First-principles data

Calculations on an O atom (bonded to 2 In and 1 Ga; 2.93 Å from the defect) at interstitial H (charge -1; as H on metal; nearest metals Ga at 1.5 Å, Ga at 2.6 Å, Ga at 2.8 Å, Ga at 3.4 Å and Zn at 3.4 Å) in amorphous In-Ga-Zn-O (In:Ga:Zn = 1:2:1) with DFT (r2SCAN) (remark: not checked against measurements; a learned potential made the glass; usually not the lowest form at this charge; includes a lasting rearrangement of the glass; without the cell's charged background, about 0.2 eV higher per unit of positive charge; with the core hole its sign may differ) yield an initial-state O 1s binding energy relative to the average for oxygen in the defect-free film of -0.32 eV and an initial-state contribution to the O 1s binding energy shift, referenced to the same atom with no defect present of -0.10 eV. With binary-encounter-Bethe (BEB) theory on G0W0 levels//ωB97X-D3(BJ), we obtain for gaseous Si(OMe)3(OiPr) (name: isopropoxytrimethoxysilane) (remark: this method missed its lab check) a peak value of the total electron ionisation cross-section Q_ion of 27.2 Å². Calculations on the C vacancy near the interface of a SiO2 layer on 4H-SiC(1-100) (1.2 Å into the 4H-SiC from interface 2, at a site bonded to 4 Si, Fermi level at the VBM of 4H-SiC, against graphite) with HISS (remark: one site in one model; the carrier is trapped on other atoms nearby; involves a charge that breaks a bond of the interface's own; not checked against measurements) yield a ΔH_f (q = -2) of 11.24 eV. With r²SCAN+rVV10, we obtain for the etch step (*Si)2SiF2 + Br(g) → (*Si)SiBrF2 + *Si• (Br• breaking the Si-Si back bond; once the site has reacted with 1 F2) on F-terminated Si(100)-(2×1), one F per dimer atom (1.18 nm² slab cell) (remark: not checked against measurements; without the halogen atom's spin-orbit coupling) a reaction energy relative to the separated reactants, at the most favorable site found of -1.54 eV. With DD-RSH-CAM, we obtain for a substitutional arsenic impurity at the lanthanum site (As_La) in cubic La2O3 (8a site, CN = 6 (O), d_avg = 2.45 Å) a d_min(As–O), q = +2 of 1.67 Å, an arsenic displacement from the lattice site in the +2 charge state of 0.73 Å, a d_min(As–O), q = 0 of 1.78 Å and an arsenic displacement from the lattice site in the 0 charge state of 0.65 Å. With r²SCAN+rVV10, we obtain for the band of the umbrella of CH3 bonded to N (mixed with the antisymmetric deformation of CH3 bonded to N; 7 modes per cell) at the reacting site after the step Hf-O-H* + Zr(NMe2)4 → Hf-O-Zr(NMe2)3* + HNMe2 (earlier: HfCl4 binds at O-H and loses Cl as HCl, then H2O replaces the grafted group's Cl with OH, releasing HCl (three times)) on α-cristobalite SiO2(101) with 4.9 single silanols per nm² (1.6 nm² cell) (remark: not checked against measurements; the product may have lower forms) an absolute IR intensity A per cell (E-field perpendicular to the surface) of 18 km/mol. Calculations on the aluminum-gallium pair (Al_Zr–Ga_Zr) in baddeleyite (ZrO2) (charge -1, spin 1/2, about C1 symmetry, nucleus: O with 1 Al at 1.94 Å and 1 Zr at 2.23 Å, with the most spin) with hybrid DFT (HSE06) (remark: this charge is never the stable one) yield an isotropic ¹⁷O hyperfine constant A_iso of -47.0 MHz, a uniaxial hyperfine constant b of the oxygen-17 nucleus (A∥ = a + 2b) of -123 MHz, a nuclear quadrupole coupling constant of ¹⁷O of -13.9 MHz, an EFG asymmetry parameter η of 0.45, a net spin within the atom's Voronoi cell of 0.812 electrons and a PAW-sphere s spin population of the atom of 0.012 electrons. With DFT (r2SCAN), we obtain for an O atom (bonded to 3 In and 1 Zn; 3.07 Å from the defect) at interstitial H (charge -1; as H on metal; nearest metals In at 1.9 Å, In at 2.0 Å, In at 2.8 Å, Zn at 3.0 Å and In at 3.2 Å) in amorphous indium zinc oxide with an atomic In:Zn ratio of 5:1 (remark: such values missed their lab check; a learned potential made the glass; usually not the lowest form at this charge; includes a lasting rearrangement of the glass) a nuclear quadrupole coupling constant C_Q of ¹⁷O of 3.95 MHz and an EFG asymmetry parameter η of 0.13. Calculations on the (101)[010] symmetric tilt grain boundary in C11b MoSi2 (0 K tensile test along the GB normal without lateral cell relaxation, 450 eV cutoff, 30-site bicrystal with a minimum width of 3.2 Å and a boundary every 15 Å) with DFT (r2SCAN) (remark: not checked against measurements; usually a few % past an instability) yield an ideal tensile strength (ITS, max. normal stress) of 41.0 GPa. Calculations on the dissociative (e,2e) reaction of gas-phase MgH(NiPr2) leading to atomic H and rearranged Mg(NiPr2)⁺ with B2GP-PLYP-D3(BJ)//ωB97X-D3(BJ) (remark: not checked against measurements) yield an E_th (thermochemical, 0 K) of 9.37 eV. With DFT (r2SCAN), we obtain for a Ga atom (bonded to 4 O; 3.04 Å from the defect) at interstitial H (charge -1; as H on metal; nearest metals Zn at 1.6 Å, Zn at 1.7 Å, Ga at 2.5 Å, Zn at 2.5 Å and Ga at 3.0 Å) in amorphous In-Ga-Zn-O (In:Ga:Zn = 2:1:3) (remark: not checked against measurements; a learned potential made the glass; usually not the lowest form at this charge; without the cell's charged background, about 0.2 eV higher per unit of positive charge; with the core hole its sign may differ) an initial-state Ga 1s binding energy relative to the average for gallium in the defect-free film of 0.05 eV and an initial-state contribution to the Ga 1s binding energy shift, referenced to the same atom with no defect present of -0.06 eV. With B3LYP-D4/C-PCM with no outer waters, we obtain for [Fe(CH2N5)2(H2O)4] in water (octahedral, quintet, ligand bound by 2 ring N; ligand, in any protonation state: 5-aminotetrazolate) a shortest bond length from Fe to the ligand's ring N of 2.118 Å, a longest bond length from Fe to the ligand's ring N of 2.123 Å, a shortest iron–water bond length of 2.207 Å and a longest Fe–O(H2O) bond of 2.224 Å. With LAK ΔSCF on r²SCAN geometries, we obtain for an O atom (of a hydroxyl; neighbours In at 2.16 Å (which has 6 O), In at 2.23 Å (5 O), In at 2.51 Å (6 O); H at 0.988 Å; 0.99 Å from the defect) at interstitial H (charge +1; as a hydroxyl; nearest metals Ga at 2.6 Å, In at 2.6 Å, In at 2.8 Å, In at 3.0 Å and In at 3.3 Å) in amorphous In-Ga-Zn-O (In:Ga:Zn = 4:1:1) (remark: a learned potential made the glass; the structure isn't a minimum in HSE06; includes a lasting rearrangement of the glass; without the cell's charged background, about 0.2 eV higher per unit of positive charge) a core-electron binding energy shift ΔCEBE of O 1s from the O mean in the defect-free film of 1.47 eV. With PW6B95-D3(BJ)//ωB97X-D3(BJ), we obtain for the reactant complex of the gas-phase protolysis WHCp2Cl + HCl → WCp2Cl2 + H2 (in the singlet electronic state) (remark: not checked against measurements) an enthalpy at 298 K with respect to the infinitely separated reactants of -33.6 kJ mol⁻¹. Calculations on the aluminum-phosphorus pair (Al_Zn–P_Te) in ZnTe (ground-state configuration in each charge state) with hybrid DFT (HSE06) (remark: not checked against measurements) yield a ΔE^f (q = 0, hydrostatic, ΔV/V_0 = -1.5%) of -87 meV, a ΔE^f (q = 0, hydrostatic, ΔV/V_0 = +1.5%) of 84 meV, a strain-induced change in formation energy of the defect in charge state 0, most favourable orientation, (001) biaxial strain of -2% of -106 meV, a strain-induced change in formation energy of the defect in charge state 0, most favourable orientation, (001) biaxial strain of +2% of 105 meV, a ΔE_form (-1% strain, uniaxial stress ∥ [110], q = 0, most stable orientation) of -28 meV and a ΔE_form (+1% strain, uniaxial stress ∥ [110], q = 0, most stable orientation) of 24 meV. With r²SCAN+rVV10, we obtain for monoclinic (P21/c) ZrO2 with Ce on 6.25% of the cation sites (clamped to the polar phase's (111) plane at +1% biaxial strain, in its own lowest orientation, one quasi-random Zr30Ce2O64 cell) (remark: not checked against measurements) an energy difference from the polar Pca2_1 film, E − E_film(Pca2_1) of 27.8 meV per formula unit.